- Al4P3Sb (R3m): r2SCAN theoretical smallest direct gap 1.026 eV
- rhombohedral barium iron hafnium oxide (BaFe₂HfO₆) (R3), -3.6% biaxial strain in (0001), no Poisson relaxation: PET-OMat-S+D3(BJ) (machine-learned potential) energy relative to the unstrained cell 40.52 meV/atom, mean in-plane stress, positive in tension -15.58 GPa